DFT results

Q: What does r²SCAN+rVV10 give for a free-standing (211) film of 5 cation layers cut from antipolar orthorhombic (Pbca) HfO2 (indexed on a 10.0 × 5.2 × 5.0 Å cell, with 4 × (O replaced by NH) on each face per 89 Å² cell) (remark: not checked against measurements)?
A: The mean bond length of surface nitrogen with 4 cation neighbours is 2.11 Å, the average Bader charge of surface N_4c is -1.68 e, the mean d(M–NH) for surface NH bonded to 3 cations is 2.26 Å, the average Bader charge of surface NH bonded to 3 cations is -1.22 e, the mean d(M–NH$_2$) for surface NH$_2$ bonded to 2 cations is 2.30 Å and the average Bader charge of surface NH$_2$ bonded to 2 cations is -0.64 e.